DFT results

formula; space group; case; theory; remark; result
WMoSe2Te2; P3m1, No. 156; neutral W antisite on the Se site (next to 3 Mo), supercell size: 24 atoms, reference: pure elements; PBEsol; doubtful: it includes the strain energy of another functional's geometry; defect formation enthalpy ΔHf 5.3 eV
In4Ga2Se5S; Cm, No. 8; -; PBE+D3(BJ); -; E_form -0.5 eV atom⁻¹